First-principles data

HSE06-D3(BJ)//r²SCAN+rVV10 gives the reaction O-H* + CoCp(CO)2 → O-Co(CO)2* + CpH (first ligand exchange) on hydroxyl-covered α-Al2O3(0001) surface bearing 15.3 bridging OH groups nm⁻² (surface supercell of 1.37 nm²) (remark: r2SCAN+rVV10 missed its lab check on barriers; includes a rearrangement after desorption) an energetic span δE, max(E_j − E_i) with state j after state i, desorption included of 2.90 eV.

r²SCAN+rVV10 predicts that the etch step *Al + *OH + HCl(g) + H2O(g) → *Al-Cl + H2O(g) + H2O(g) (HCl turning OH into H2O, with H2O as the proton's relay) on AlN(0001), with OH on three in four of the top Al atoms and H2O on the rest (1.00 nm² cell) (remark: not checked against measurements; a better way to the gas may need less; a higher saddle may lie on the way; a lower path may exist; other bonds change too; the polar slab has an unscreened field; the saddle covers only a later part of the step; the surface is metastable, as it has a lower form) has a maximum energy increase from any state to any later state along the reaction path, counting desorption of 3.45 eV.

BEEF-vdW on rescaled rev-vdW-DF2 geometries predicts that F migration at Cu(100) (toward the bulk) (1.7 F/nm², surface → subsurface (2.15–4.3 Å), most stable sites) (remark: not checked against measurements; has an imaginary mode, so a lower structure may lie near; a lower route may have been missed; the saddle leads to a state with a displaced host atom) has an overall energy barrier without zero-point correction of 2.91 eV.

r²SCAN+rVV10 on rescaled rev-vdW-DF2 geometries predicts that inward hopping of F at the Si termination of tetragonal MoSi2(112) (most weakly bound F adatom at a coverage of 4.8 atoms/nm² (4 per cell), the rest remaining adsorbed, from its most stable surface site to its most stable subsurface site within 2.15 Å of the surface) (remark: not checked against measurements; the highest saddle may be that of a move along the surface; the saddle leads to a state with a displaced host atom) has an overall energy barrier without zero-point correction of 5.07 eV.

rev-vdW-DF2//r²SCAN+rVV10 gives the ligand transfer F* + SiCl4 → Cl* + SiFCl3, which hands Cl to a top Zn atom (originally bonded to 5 F) on (110)-oriented ZnF2 surface (cell area 1.65 nm²) (remark: r2SCAN+rVV10 missed its lab check on barriers; a more strongly bound state lies off this path) a highest overall barrier between any state and a later state, with the desorption step counted of 0.61 eV.

RPBE on rescaled rev-vdW-DF2 geometries gives inward diffusion of Cl at the Ru(0001) surface (1.7 Cl atoms/nm², from its most stable site on the surface to that 2.15 to 4.3 Å deep) (remark: not checked against measurements; the saddle leads to a state with a displaced host atom) an overall energy barrier without zero-point correction of 8.95 eV.